Computed values

F5LaMn in No. 15, neutral Va_{F} (next to 1 La and 1 Mn), 28-atom simulation cell; PBEsol+DMFT (remark: not the ground state); largest lasting moment of a d shell in the paramagnet 4.920 μB; largest instantaneous moment of a d shell 4.928 μB
K2NbO6Ru in No. 225, neutral Va_{K}, 30-atom simulation cell; PBEsol+DMFT; largest lasting moment of a d shell in the paramagnet 1.820 μB; largest instantaneous moment of a d shell 2.315 μB
FeNiPt2 in No. 123; PBEsol+DMFT; largest lasting moment of a d shell in the paramagnet 2.759 μB; largest instantaneous moment of a d shell 2.937 μB
Ge2NiPd2V in No. 115, neutral Pd_{V}, 24-atom simulation cell; PBEsol+DMFT; largest lasting moment of a d shell in the paramagnet 1.657 μB; largest instantaneous moment of a d shell 2.423 μB
Cu2Sb-type MnAlGe in P4/nmm; PBEsol+DMFT; largest lasting moment of a d shell in the paramagnet 2.126 μB; largest instantaneous moment of a d shell 2.695 μB
Cl6KMn2Rb in No. 65; PBEsol+DMFT; largest lasting moment of a d shell in the paramagnet 4.858 μB; largest instantaneous moment of a d shell 4.872 μB
AuC2SV4 in No. 187, Fe_{V} (site 2 of 2), 1 of 16 replaced; PBEsol+DMFT; largest lasting moment of a d shell in the paramagnet 0.546 μB; largest instantaneous moment of a d shell 1.869 μB
AgF6FeRb2 in No. 225, Hg_{Ag}, 1 of 4 replaced; PBEsol+DMFT (remark: not the ground state); largest lasting moment of a d shell in the paramagnet 4.827 μB; largest instantaneous moment of a d shell 4.844 μB
CsFeF4 in Pbcm, Rb substituting for Cs, 1 in 4; PBEsol+DMFT (remark: not the ground state); largest lasting moment of a d shell in the paramagnet 4.803 μB; largest instantaneous moment of a d shell 4.822 μB
Al3NiSc3Si2(10-10) surface in No. 189, 5.7 Å thick film; PBEsol+DMFT; largest lasting moment of a d shell in the paramagnet 0.032 μB; largest instantaneous moment of a d shell 0.985 μB; mass enhancement of the quasiparticles 1.030
CoMg2O6W in No. 146, Ni_{Mg} (site 1 of 2), 1 of 8 replaced; PBEsol+DMFT; largest lasting moment of a d shell in the paramagnet 2.842 μB; largest instantaneous moment of a d shell 2.873 μB
CrO2Sn in No. 166, neutral Va_{Cr}, 28-atom simulation cell; PBEsol+DMFT; largest lasting moment of a d shell in the paramagnet 2.924 μB; largest instantaneous moment of a d shell 3.081 μB
Co5Pd2Pt3 in No. 123, Fe_{Co} (next to 4 Co and 8 Pt), 20% Fe substitution; PBEsol+DMFT; largest lasting moment of a d shell in the paramagnet 2.562 μB; largest instantaneous moment of a d shell 2.820 μB
CaNNiP, thin (100)-oriented layer, roughly 7 angstroms thick, using the ordered phase's crystallographic axes, outermost calcium atoms replaced by cadmium; PBEsol+DMFT; largest lasting moment of a d shell in the paramagnet 0.000 μB; largest instantaneous moment of a d shell 0.735 μB
Fe6Ge2P in No. 189; PBEsol+DMFT; largest lasting moment of a d shell in the paramagnet 1.765 μB; largest instantaneous moment of a d shell 2.259 μB
ScRuGa3 in Pm-3m, Zn substituting for Ga (14-fold site), 1 in 18; PBEsol+DMFT; largest lasting moment of a d shell in the paramagnet 0.079 μB; largest instantaneous moment of a d shell 1.458 μB
L12 TaRh3 in Pm-3m, Al substituting for Rh, 16.7% Al; PBEsol+DMFT; largest lasting moment of a d shell in the paramagnet 0.056 μB; largest instantaneous moment of a d shell 1.251 μB
Al2Ru in No. 70; PBEsol+DMFT; largest lasting moment of a d shell in the paramagnet 0.019 μB; largest instantaneous moment of a d shell 1.404 μB
L12 Rh3V; PBEsol+DMFT; largest lasting moment of a d shell in the paramagnet 0.112 μB; largest instantaneous moment of a d shell 1.850 μB
Ti3C in Immm, (010) surface, 12.5 Å film; PBEsol+DMFT; largest lasting moment of a d shell in the paramagnet 0.171 μB; largest instantaneous moment of a d shell 1.645 μB; mass enhancement of the quasiparticles 1.186
MnGaGe in P4/nmm; PBEsol+DMFT; largest lasting moment of a d shell in the paramagnet 2.486 μB; largest instantaneous moment of a d shell 2.949 μB
Fe2NiW in No. 119; PBEsol+DMFT; largest lasting moment of a d shell in the paramagnet 1.132 μB; largest instantaneous moment of a d shell 2.030 μB
Ta2MoGa in P4/mmm, Al substituting for Ga, 1 in 8; PBEsol+DMFT; largest lasting moment of a d shell in the paramagnet 0.054 μB; largest instantaneous moment of a d shell 1.666 μB
Hf4RhZr in No. 123, Y_{Hf} (12-fold site), 25% Y substitution; PBEsol+DMFT; largest lasting moment of a d shell in the paramagnet 0.060 μB; largest instantaneous moment of a d shell 1.223 μB
CoCuInSc in No. 216; PBEsol+DMFT; largest lasting moment of a d shell in the paramagnet 0.685 μB; largest instantaneous moment of a d shell 1.494 μB
antiperovskite AlCTi3; PBEsol+DMFT; largest lasting moment of a d shell in the paramagnet 0.116 μB; largest instantaneous moment of a d shell 1.608 μB
MnRh3Sc2(10-10) surface in No. 164, 11.5 Å thick film; PBEsol+DMFT; largest lasting moment of a d shell in the paramagnet 3.953 μB; largest instantaneous moment of a d shell 4.054 μB
Cr3NPt in No. 166, O_{N}, 1 of 7 replaced; PBEsol+DMFT; largest lasting moment of a d shell in the paramagnet 3.009 μB; largest instantaneous moment of a d shell 3.357 μB
CCrNNb in No. 123, neutral O_{i}, 32-atom simulation cell; PBEsol+DMFT; largest lasting moment of a d shell in the paramagnet 2.438 μB; largest instantaneous moment of a d shell 2.853 μB
Ca2N3V in No. 36, neutral Va_{N} (5-fold site), 36-atom simulation cell; PBEsol+DMFT; largest lasting moment of a d shell in the paramagnet 0.707 μB; largest instantaneous moment of a d shell 1.711 μB
Fe2InLa2 in No. 127; PBEsol+DMFT; largest lasting moment of a d shell in the paramagnet 1.906 μB; largest instantaneous moment of a d shell 2.413 μB
Al2NiO4 in No. 141, Rh_{Ni}, 1 of 4 replaced; PBEsol+DMFT; largest lasting moment of a d shell in the paramagnet 2.588 μB; largest instantaneous moment of a d shell 2.653 μB